DFT results

- Rb2KCoH6 [#225], (1 1 0) slab, 11.7-Å-thick slab: DFT-LDA E_vac − E_CBM 1.99 eV
- ScTaO4 [Pmn21], (100) surface, 7.8 Å film: hybrid DFT (HSE06) E_vac − E_CBM 2.36 eV